Calculated properties

Task: estimate the r2SCAN+D3(BJ) result for InPTe [C2/m].
Answer: calculated electronic band gap 0.00 eV

Task: estimate the HSE06 result for Pb₆CdS₇ [I4/mmm].
Answer: calculated electronic band gap 1.23 eV

Q: What does HSE06+D3 give for C10H8N2 [P21/c]?
A: The calculated electronic band gap is 4.23 eV.

Task: estimate the rev-vdW-DF2 result for Ge₂Te₃ [Pnma].
Answer: calculated electronic band gap 0.00 eV

Task: estimate the HSE06 result for Pb₃CdSSe₃ [Imm2] (uniaxial strain ∥ [100]: +1%).
Answer: calculated electronic band gap 1.39 eV

Task: estimate the r2SCAN result for Fe₃Co₂Ni [P3̄m1].
Answer: calculated electronic band gap 0.00 eV

Task: estimate the r2SCAN result for Ba₂YAgO₄ [P4/mmm] (at p = 20 GPa).
Answer: calculated electronic band gap 1.56 eV

Q: What does HISS give for Hf₅TiRh₈In₂ [P2/m] (under biaxial strain of -2.4% in the (100) plane)?
A: The calculated electronic band gap is 0.00 eV.

Task: estimate the B3PW91 result for HgB₂C₈N₈ [P3̄m1] (at p = 1 GPa).
Answer: calculated electronic band gap 6.61 eV

Q: What does HSE06 give for Ge₄SeTe₃ [Cm] ([010]–[001] shear strain: +1.8%)?
A: The calculated electronic band gap is 0.59 eV.

Q: What does GW (G0W0@HSE06) give for Ba₂SnSe₂S₂ [P2₁/m]?
A: The calculated electronic band gap is 3.45 eV.

Task: estimate the HSE06 result for Ba2MgF6 [I4/mmm] (+2.25% shear strain between [001] and [100]).
Answer: calculated electronic band gap 9.08 eV

Measurements on unstrained MgSiO3 (enstatite, Pbca) find a band gap of 8.8 eV (300 K, normal-incidence specular reflectance).
Task: estimate the rVV10 result for MgSiO3 [Pbca] (+1.5% shear strain between [010] and [001]).
Answer: calculated electronic band gap 4.70 eV

Q: What does r2SCAN+rVV10 give for Ba₃Ta₂CrO₉ [P3̄m1] (uniaxial strain ∥ [0001]: -2%)?
A: The calculated electronic band gap is 0.00 eV.

Task: estimate the mTASK result for CuIn2Bi [R3m].
Answer: calculated electronic band gap 0.00 eV

When unstrained Ta3Sn (A15, Pm-3n) is measured, the band gap is 0 eV (a metal, no gap).
Task: estimate the PBEsol result for A15 Ta₃Sn (uniaxial strain ∥ [111]: +2%).
Answer: calculated electronic band gap 0.00 eV